DFT results

BaTeS₃ (space group Pnma)
functional: r2SCAN
rigidity modulus: 15 GPa
elastic modulus: 37 GPa

GdMn₂ (space group R3̄m)
functional: r2SCAN
atomic volume: 19.8 Å3/atom

alpha-cobalt(II) metavanadate
functional: r2SCAN+U
computed direct gap Eg^dir: 2.40 eV

Ba₂Bi₂O₂Te₃ (space group C2/m)
functional: r2SCAN+rVV10, quasi-harmonic to first order
direction-averaged linear expansion coefficient αL(300 K) computed with the r2SCAN functional: 15.4 ppm/°C
linear thermal expansivity α averaged from 300 K to 1000 K using the r2SCAN meta-GGA: 15.7 ppm/°C
r2SCAN Grüneisen parameter γ at 300 K: 1.25
(∂P/∂T)_V at 300 K (r2SCAN): 1.62 MPa/K

BaNiIr₂ (space group R3m)
functional: PBEsol+DMFT at 600 K with a fixed double counting
minimum of the magnetic-ion character at the VBM and at the CBM (DMFT, 0 if gapless or if the gap is set by a wide band): 0.00 %

La2RuN3 (space group Immm), (103) surface
functional: r2SCAN
surface formation energy: 1.38 J/m²

Ca₂BeN₂ (space group I4/mmm), (1 1 0) surface plane
functional: r2SCAN
ionization potential: 3.71 eV

LuTaC2 (space group R-3m)
functional: r2SCAN
enthalpy of formation: -0.75 eV atom⁻¹

OsSi2 (space group Cmce)
functional: r2SCAN
crystal density: 9.66 g/cm^3
energy relative to the most stable decomposition products: -105 meV per atom
energy of cohesion: 6.27 eV atom⁻¹
experiment: density 9.66 g/cm³ (orthorhombic)

K₂Sn₂O₃ (space group I2₁3)
functional: GW (G₀W₀@HSE06)
computed bandgap energy: 2.68 eV

SrP (space group P6̄2m)
functional: r2SCAN
rigidity modulus: 29 GPa
elastic modulus: 73 GPa

WSi₂O₆ (space group C2/c)
functional: r2SCAN+U
crystal density: 5.02 g/cm^3
energy relative to the most stable decomposition products: 84 meV per atom